Computed values

| formula | system | theory | N–O bond length at the defect [Å] | average distance between the defect Al atom and 3 neighboring O atoms [Å] |
|---|---|---|---|---|
| bixbyite Y$_2$O$_3$ | pair made of aluminum incorporated on the yttrium sublattice and nitrogen incorporated on the oxygen sublattice, defect charge +2, C1 point symmetry | HSE06 at r2SCAN's lattice | 1.389 | 1.804 |